Simulation summary

When a beryllium-on-cobalt substitution in full-Heusler MnCo₂Al (1 out of 16) is calculated with r²SCAN, the D(E) averaged from about 0.4 eV below to about 0.4 eV above E_F is 0.558 states/eV per atom, the electron spin polarization in an energy window around E_F is 25.85 %, the total spin magnetic moment of the cell is 35.31 μB and the largest single-site spin moment (m_max) is 3.033 μB.

When a neutral native carbon interstitial in Hf₈Ga₂C₃N₃ (P3̄m1) (relative to the pure elements, supercell of 48 atoms) is calculated with GGA-PBEsol, the defect formation energy is 2.04 eV.

When the (001) surface of Ta2NbW3Mo6 (Immm) (6.7 Å film) is calculated with HSE (remark: doubtful: it includes the strain energy of another functional's geometry), the surface energy is 3.47 J/m².

When Bi substituting for Sb (site 2 of 2) in Ga2Al3P3Sb2 (Cm) (1 in 6) is calculated with r²SCAN, the calculated largest eigenvalue gap in the neighborhood of the Fermi level is 0.817 eV and the calculated E_gap (HOMO-LUMO) is 0.817 eV.

When a neutral oxygen-site vacancy (2-fold site) in Sr₃Cr₂O₈ (R3̄m) (supercell size: 26 atoms) is calculated with r²SCAN+rVV10, the D(E) averaged from about 0.4 eV below to about 0.4 eV above E_F is 0.381 states/eV per atom, the electron spin polarization in an energy window around E_F is 99.91 % and the total spin magnetic moment of the cell is 6 μB.

We ran HSE on a (010)-oriented BeCdSe₂ surface (Pmc2₁) (t_film = 20.9 Å) and found that its calculated band-gap energy is 2.60 eV.

When a phosphorus-on-sulfur substitution (next to 3 Sn) in WSn₃S₄Se₄ (R3m) (1 out of 8) is calculated with HSE (remark: doubtful: the average over energy may be far from the value at the Fermi level itself, and can even change the other way), the D(E) averaged from about 0.4 eV below to about 0.4 eV above E_F is 0.356 states/eV per atom.

We ran r²SCAN on a (100)-oriented Fe₃PtNi₃ surface (I4mm) (t_film = 6.4 Å) and found that its magnetization M is 1.71 Bohr magnetons per atom.